Calculated properties

Compound & Space group & Case & experimental value & Functional & Remark & Result \\
\hline
NbMo3 & Cmmm, orthorhombic & +2% uniaxial strain along [010] & - & SCAN & - & electronic density of states near the Fermi level (within about 0.2 eV) 0.477 states/eV per atom; Fermi velocity averaged over the Fermi surface 7.438 10⁵ m/s \\
TiMoN2 & P-3m1, trigonal & - & - & DFT-PBE & - & electronic density of states near the Fermi level (within about 0.2 eV) 0.291 states/eV per atom; Fermi velocity averaged over the Fermi surface 3.482 10⁵ m/s \\
ZrTe2 & P-3m1, trigonal & - & - & DFT (LDA) & - & electronic density of states near the Fermi level (within about 0.2 eV) 0.332 states/eV per atom; Fermi velocity averaged over the Fermi surface 5.382 10⁵ m/s \\
TiHf3C3N & R3m, rhombohedral & +2% biaxial strain in the (0001) plane, other dimensions held & - & DFT-PBE & - & electronic density of states near the Fermi level (within about 0.2 eV) 0.146 states/eV per atom; E_strained − E_unstrained 17.10 meV atom⁻¹; avg. in-plane stress (+ = tension) 11.25 GPa \\
Ag2PdSn & P4/nmm, tetragonal & on the lattice of Ag2NiSn & - & DFT-PBEsol & - & electronic density of states near the Fermi level (within about 0.2 eV) 0.344 states/eV per atom \\
A15 V3Ge & - & on the lattice of V3Si & - & DFT (r2SCAN) & - & electronic density of states near the Fermi level (within about 0.2 eV) 1.228 states/eV per atom; spin polarisation in the vicinity of the Fermi level -21.24 %; maximum local spin moment 0.151 Bohr magnetons \\
NbAlN & P4/nmm, tetragonal & - & - & optB88-vdW & - & electronic density of states near the Fermi level (within about 0.2 eV) 0.381 states/eV per atom \\
NbW2Mo3 & C2/m & - & - & DFT (r2SCAN) & - & electronic density of states near the Fermi level (within about 0.2 eV) 0.433 states/eV per atom \\
WMoCo6 & P-6m2, hexagonal & +1.6% biaxial strain in the (11-20) plane & - & DFT-PBE & - & electronic density of states near the Fermi level (within about 0.2 eV) 0.749 states/eV per atom; spin polarisation in the vicinity of the Fermi level -11.66 %; maximum local spin moment 0.418 Bohr magnetons; E_strained − E_unstrained 9.210 meV atom⁻¹; avg. in-plane stress (+ = tension) 8.005 GPa \\
ZrCl3 & P6_3/mcm, hexagonal & -0.8% biaxial strain in the (0001) plane & - & r²SCAN+D3(BJ) & doubtful: the k-points may have missed a band edge, or a crossing of bands & electronic density of states near the Fermi level (within about 0.2 eV) 0.066 states/eV per atom \\
bcc Fe & Im-3m, cubic & - & ordered moment 2.2 μB (for Fe, polarized neutron diffraction) & WC & - & electronic density of states near the Fermi level (within about 0.2 eV) 0.928 states/eV per atom; Fermi velocity averaged over the Fermi surface 4.110 10⁵ m/s; spin polarisation in the vicinity of the Fermi level 47.32 %; maximum local spin moment 2.201 Bohr magnetons \\
ReSTe & - & 2D sheet & - & revPBE & - & electronic density of states near the Fermi level (within about 0.2 eV) 0.872 states/eV per atom \\
fluorite-type LuH2 & Fm-3m & - & - & rev-vdW-DF2 & - & electronic density of states near the Fermi level (within about 0.2 eV) 0.194 states/eV per atom; Fermi velocity averaged over the Fermi surface 7.150 10⁵ m/s \\
InBNBi & Cm, monoclinic & - & - & r²SCAN+rVV10 & - & electronic density of states near the Fermi level (within about 0.2 eV) 0.317 states/eV per atom; Fermi velocity averaged over the Fermi surface 7.216 10⁵ m/s \\
ZnZrH6 & R-3m, rhombohedral & - & - & revPBE & doubtful & electronic density of states near the Fermi level (within about 0.2 eV) 0.051 states/eV per atom \\
FeRhNi2 & P3m1 & - & - & RPBE & - & electronic density of states near the Fermi level (within about 0.2 eV) 1.460 states/eV per atom; Fermi velocity averaged over the Fermi surface 2.185 10⁵ m/s; spin polarisation in the vicinity of the Fermi level -51.02 %; maximum local spin moment 2.789 Bohr magnetons \\